VCo$_{3}$Ni$_{3}$ [P6$_{3}$/m]
functional: LDA
remark: doubtful: it includes the strain energy of another functional's geometry
formation energy: -0.09 eV per atom